| Compound | Symmetry | Case | Theory | Remark | Result |
|---|---|---|---|---|---|
| theta-Al2O3 | C2/m | F on O's site next to Hf on Al's site, in its lowest form at each charge | DFT-HSE06 | the supercell may bias an open shell's anisotropy; not checked against measurements | slope of the formation energy with tensile biaxial strain in the (001) plane (charge -1, Fermi level at the valence band top) -272 meV/%; slope of the formation energy with tensile strain under uniaxial stress along [100] (charge -1, Fermi level at the valence band top) -90 meV/% |
| alpha-quartz SiO2 | P3221 | C on O's site next to Mg on Si's site, in its lowest form at each charge | DD-r²SCAN | the supercell may bias an open shell's anisotropy; depends on the cell's size; not checked against measurements | slope of the formation energy with tensile biaxial strain in the (001) plane (charge -1, Fermi level at the valence band top) 57 meV/%; slope of the formation energy with tensile strain under uniaxial stress along [100] (charge -1, Fermi level at the valence band top, minimum over orientations) -78 meV/%; slope of the formation energy with tensile strain under uniaxial stress along [100] (charge -1, Fermi level at the valence band top, maximum over orientations) 109 meV/% |
| monoclinic Ga<sub>2</sub>O<sub>3</sub> | - | nearest-neighbor Fe<sub>Ga</sub>–Hf<sub>Ga</sub> pair, minimum-energy configuration at every charge state | DFT-r2SCAN | the supercell may bias an open shell's anisotropy; not checked against measurements | slope of the formation energy with tensile biaxial strain in the (001) plane (charge 0) -159 meV/%; slope of the formation energy with tensile strain under uniaxial stress along [100] (charge 0) -39 meV/% |
| cassiterite (SnO<sub>2</sub>) | - | nearest-neighbor Al<sub>Sn</sub>–Sb<sub>Sn</sub> pair, minimum-energy configuration at every charge state | DFT-HSE06 | the supercell may bias an open shell's anisotropy; not checked against measurements | slope of the formation energy with tensile biaxial strain in the (001) plane (charge +1, Fermi level at the valence band top) 126 meV/%; slope of the formation energy with tensile strain under uniaxial stress along [100] (charge +1, Fermi level at the valence band top, minimum over orientations) 24 meV/%; slope of the formation energy with tensile strain under uniaxial stress along [100] (charge +1, Fermi level at the valence band top, maximum over orientations) 29 meV/% |
| baddeleyite-type HfO<sub>2</sub> | - | nearest-neighbor In<sub>Hf</sub>–v<sub>O</sub> pair, minimum-energy configuration at every charge state | DD-r²SCAN | the supercell may bias an open shell's anisotropy; not checked against measurements | slope of the formation energy with tensile biaxial strain in the (001) plane (charge +2, Fermi level at the valence band top) -19 meV/%; slope of the formation energy with tensile strain under uniaxial stress along [100] (charge +2, Fermi level at the valence band top) 7 meV/% |
| rhombohedral LaAlO<sub>3</sub> | R-3c | nearest-neighbor F<sub>O</sub>–v<sub>La</sub> pair, minimum-energy configuration at every charge state | DFT-HSE06 | rough, as the host's stress is far from linear; the supercell may bias an open shell's anisotropy; not checked against measurements | slope of the formation energy with tensile biaxial strain in the (001) plane (charge 0) 0 meV/%; slope of the formation energy with tensile strain under uniaxial stress along [100] (charge 0, minimum over orientations) -8 meV/%; slope of the formation energy with tensile strain under uniaxial stress along [100] (charge 0, maximum over orientations) 15 meV/% |
| ordered Hf<sub>0.5</sub>Zr<sub>0.5</sub>O<sub>2</sub> | Pc | nearest-neighbor Al<sub>Hf</sub>–W<sub>Hf</sub> pair, ordered phase of the alloy, minimum-energy defect configuration at each q | DFT-r2SCAN | the supercell may bias an open shell's anisotropy; not checked against measurements | slope of the formation energy with tensile biaxial strain in the (001) plane (charge 0) 90 meV/%; slope of the formation energy with tensile strain under uniaxial stress along [100] (charge 0) -7 meV/% |